Simulation summary

According to r2SCAN+rVV10 with HSE06 band edges, a film of CdSnAs2(100) (I-42d) on AlInAs2(001) (P-4m2) [zincblende (100)], coincidence cell 4 (remark: not checked against measurements) has a valence offset (film less substrate) of 0.26 eV and a conduction offset (film less substrate) of -0.94 eV.
According to r2SCAN with HSE06's opening, the amorphous SiO2/largely crystalline HfO2 stack with an B–Sm oxide layer, 75% B and 25% Sm (remark: a learned potential made the glass; 4f levels left out) has a calculated slab gap of 4.989 eV.
According to r2SCAN+rVV10 with HSE06 band edges, Ag(111) on KCl(110) (rock salt structure) has an electron barrier of 2.83 eV.
According to r2SCAN+rVV10, a PbS(110) (Fm-3m)/Y2O3(110) (Ia-3) junction has a work of separation of 0.79 J/m², a shortest distance across of 2.27 Å and an interface dipole of 0.98 eV.
According to r2SCAN with hybrid band edges, a B0.6Zn0.4O1.3 gate dielectric on 4H-SiC (remark: a learned potential made the glass; this method failed a lab check: barrier for electrons) has an electron barrier of 0.87 eV.
According to r2SCAN, the F-terminated diamond(111)–CrSi interface has an interface energy of -3.34 J/m².
At the r2SCAN+rVV10 level, a Ta3S2(010) (Aem2)/Mg2NF(101) (I4_1/amd) junction shows a shortest distance across of 2.61 Å and an interface dipole of 1.20 eV.
At the r2SCAN+rVV10 with HSE06 band edges level, Ta2N(10-10) (P-31m)/SrCaGe(001) (Pnma) (remark: this method failed a lab check: a barrier's change between two metals on one substrate) shows an electron barrier of 0.66 eV and a hole barrier of 0.20 eV.
According to r2SCAN+rVV10, a C(100) (Fd-3m)/WC(10-10) (P-6m2) junction (remark: an idealized interface; this method failed its lab check) has an inverse interface capacitance with frozen ions of -1.3 m²/F and an added equivalent oxide thickness with frozen ions of -0.5 Å.
According to r2SCAN with HSE06 band edges, the In2AsP(001)–NiBi2 interface (remark: this method failed its lab check) has an electron barrier of 0.05 eV and a hole barrier of 0.71 eV.
According to r2SCAN+rVV10, a film of GaAs(111)A (F-43m) on GaP(111)B (F-43m), coincidence cell 3 (remark: not checked against measurements) has a valence offset (film less substrate) of 0.46 eV and a conduction offset (film less substrate) of -0.40 eV.
According to r2SCAN+rVV10, Ti(0001) on ZnF2(110) (rutile structure) has a spacing of 1.19 Å.
At the r2SCAN+rVV10 level, a film of AgAlS2(101) (I-42d) on CuAlSe2(101) (I-42d) (remark: not checked against measurements) shows a valence offset (film less substrate) of -1.16 eV and a conduction offset (film less substrate) of -0.16 eV.
According to r2SCAN+rVV10 with HSE06 band edges, a film of WSe2(0001) (P6_3/mmc) on GaSe(0001) (P-6m2) has a valence offset (film less substrate) of 0.39 eV and a conduction offset (film less substrate) of 0.03 eV.
At the r2SCAN+rVV10 level, an Y2BiO2(103) (I4/mmm)/ZnSb(001) (Pbca) junction (remark: this method failed a lab check: work of separation) shows a work of separation of 0.67 J/m².
According to r2SCAN, crystalline MoYN2 in contact with HfO2, with 2 O/nm² at the interface (remark: a learned potential made the glass) has a work function of the parted electrode of 3.869 eV and a unrelaxed work of separation of 3.213 J/m².